Computed values

| crystal | case | theory | remark | vertical photoionization energy (hole release from charge +1) [eV] |
|---|---|---|---|---|
| monoclinic HfO2 | substitutional Fe on the Hf site, net spin 5 μB at charge +1 and 4 μB at charge 0 | DD-r2SCAN | the spin is unsure; a lower electronic state was found; the host also self-traps holes; such values missed their lab check | 2.51 |